- Hg2RbCs2F7 (space group #139): r2SCAN electron effective mass m* 0.54 m0
- LaSe2H2Cl (space group #11): r2SCAN electron effective mass m* 1.40 m0
- C14H11FN2O3 (space group #9): r2SCAN+rVV10 electron effective mass m* 2.90 m0
- hexagonal InTbO3 (space group #185): r2SCAN electron effective mass m* 0.39 m0
- Ca3Si2O7 (space group P21/c): r2SCAN electron effective mass m* 0.55 m0
- DyOI (space group #129): r2SCAN+rVV10 electron effective mass m* 1.70 m0
- LiLaMo2O8 (space group I-4): r2SCAN electron effective mass m* 4.10 m0
- KCaAsO4·8H2O (space group #38): r2SCAN+rVV10 electron effective mass m* 0.56 m0